DFT results

Crystal & Space group & Case & Theory & Remark & Result \\
\hline
InGa2AlP4 & Cm & under biaxial strain of -2% in the (010) plane & DFT-PBE & - & strain energy 9.110 meV/atom; avg. in-plane stress (+ = tension) -3.269 GPa \\
Pd2Si & P-62m & uniaxial [1-100] strain of +1.2% & PET-MAD-S 1.6 (machine-learned potential) & - & strain energy 0.547 meV/atom; uniaxial stress (+ tensile, − compressive) 1.069 GPa \\
L12 Pd3Sn & Pm-3m & uniaxial [111] strain of -0.5% & DFT-PBEsol & - & strain energy 0.354 meV/atom; uniaxial stress (+ tensile, − compressive) -1.099 GPa \\
RbNaHI & P4mm & +2% axial strain along [001] at fixed cross-section & PBE+D3 & - & strain energy 1.060 meV/atom; uniaxial stress (+ tensile, − compressive) 0.494 GPa \\
TaMoS4 & - & two-dimensional crystal, in-plane ε_xx = ε_yy = +4.5% & PET-OMat-S (machine-learned potential) & - & strain energy 52.99 meV/atom; mean in-plane 2D stress (positive = tensile) 5.825 N/m \\
Sb2Te3 & R-3m & under biaxial strain of +2% in the (0001) plane & PET-MAD-S 1.6+D3(BJ) (machine-learned potential) & - & strain energy 4.565 meV/atom; avg. in-plane stress (+ = tension) 1.076 GPa \\
PtCu3As2 & P-4m2 & +3% [001]/[110] shear strain & MACE-MPA-0 (machine-learned potential) & - & strain energy -0.005 meV/atom; stress in shear -0.072 GPa \\
marcasite FeS2 & Pnnm & under biaxial strain of +1.5% in the (001) plane & PET-OMat-S (machine-learned potential) & - & strain energy 5.925 meV/atom; avg. in-plane stress (+ = tension) 4.467 GPa \\
CdZn2S3 & P3m1 & under biaxial strain of -1.6% in the (0001) plane & Stillinger-Weber (force field) & - & strain energy 4.794 meV/atom; avg. in-plane stress (+ = tension) -2.156 GPa \\
KNbO3 & Pm-3m & +0.75% biaxial strain in the (001) plane & DFT-PBEsol & - & strain energy 2.019 meV/atom; avg. in-plane stress (+ = tension) 3.361 GPa \\
W2Mo2S3Te5 & Pm & under biaxial strain of -2.4% in the (001) plane & rev-vdW-DF2 & doubtful & strain energy 16.78 meV/atom \\
ZrTiV2Co4Si4 & Pm & under biaxial strain of -2% in the (001) plane & PET-OMat-S (machine-learned potential) & - & strain energy 9.727 meV/atom; avg. in-plane stress (+ = tension) -6.163 GPa \\
Co3O4 & Fd-3m & under biaxial strain of -0.75% in the (111) plane & SevenNet-l3i5 (machine-learned potential) & not the ground state & strain energy 0.885 meV/atom; avg. in-plane stress (+ = tension) -1.973 GPa \\
Nb4SiCN2 & C2/m & +3% biaxial strain in the (001) plane & SevenNet-0 (machine-learned potential) & - & strain energy 20.32 meV/atom; avg. in-plane stress (+ = tension) 8.233 GPa \\
wurtzite BeTe & P63mc & -0.75% biaxial strain in the (0001) plane & GFN1-xTB (tight binding) & - & strain energy 1.628 meV/atom; avg. in-plane stress (+ = tension) -1.653 GPa \\
LaAlO3 & Imma & +2% axial strain along [001] at fixed cross-section & DFT-PBEsol & - & strain energy 4.606 meV/atom; uniaxial stress (+ tensile, − compressive) 7.165 GPa \\